DFT results

HfNbNi [P4/nmm]
functional: PBEsol
near-Fermi-level density of states (DOS, window half-width ≈ 0.4 eV): 0.849 states/eV per atom

YSe2 [P4/nmm]
functional: optPBE-vdW
near-Fermi-level density of states (DOS, window half-width ≈ 0.4 eV): 0.161 states/eV per atom

SnGe2Sb2Te6 [R3m]
functional: HSE06
near-Fermi-level density of states (DOS, window half-width ≈ 0.4 eV): 0.166 states/eV per atom

Ni2CuPt3Nb6 [C2/m], P = 20 GPa
functional: r²SCAN+SOC
near-Fermi-level density of states (DOS, window half-width ≈ 0.4 eV): 0.573 states/eV per atom

MnTaS4 [P2/m]
functional: r²SCAN+rVV10
near-Fermi-level density of states (DOS, window half-width ≈ 0.4 eV): 0.332 states/eV per atom
spin polarization near the Fermi level: 50.76 %
ω_max(Γ) of the simulation cell: 374.9 1/cm
highest spin magnetic moment among all atomic sites: 3.639 Bohr magnetons

ordered Sn0.25Ge0.75C2 [P3m1]
functional: HSE06
near-Fermi-level density of states (DOS, window half-width ≈ 0.4 eV): 0.034 states/eV per atom

PdNiPt4Fe6 [I4/mmm]
functional: LDA
near-Fermi-level density of states (DOS, window half-width ≈ 0.4 eV): 0.922 states/eV per atom
spin polarization near the Fermi level: -38.32 %
highest spin magnetic moment among all atomic sites: 2.758 Bohr magnetons

LaC2 [Fmmm]
functional: vdW-DF2
near-Fermi-level density of states (DOS, window half-width ≈ 0.4 eV): 0.364 states/eV per atom

PtPd5Ta4 [Cmmm]
functional: r²SCAN+SOC
near-Fermi-level density of states (DOS, window half-width ≈ 0.4 eV): 0.635 states/eV per atom
ΔH_mix relative to Ta2Pd3 (I4/mmm) and Ta2Pt3 (I4/mmm): -31.80 meV/atom

MoVTiTe6 [Cm]
functional: optB86b-vdW
near-Fermi-level density of states (DOS, window half-width ≈ 0.4 eV): 0.610 states/eV per atom

CuZn2Au3Ni6 [C2/m]
functional: rev-vdW-DF2
near-Fermi-level density of states (DOS, window half-width ≈ 0.4 eV): 1.095 states/eV per atom
spin polarization near the Fermi level: -26.75 %
highest spin magnetic moment among all atomic sites: 0.307 Bohr magnetons

WC-type VN [P-6m2]
functional: vdW-DF-cx
near-Fermi-level density of states (DOS, window half-width ≈ 0.4 eV): 0.229 states/eV per atom